First-principles data

CdZnS2 (cadmium zinc sulfide) (P-4m2, tetragonal), biaxially strained by -2.4% in the (001) plane / PBEsol on HSE06 bands + spin-orbit coupling / mean mobility of electrons over crystal directions at 300 K 409.6 cm²/Vs / directionally averaged electron mobility in the plane of the applied strain at T = 300 K 406.1 cm²/Vs / electron mobility perpendicular to the strained plane at 300 K 416.6 cm²/Vs / hole mobility at 300 K averaged over x, y and z 51.05 cm²/Vs / μ_h (strain-plane average, 300 K) 51.70 cm²/Vs / 300 K hole mobility in the direction normal to the strained plane 49.75 cm²/Vs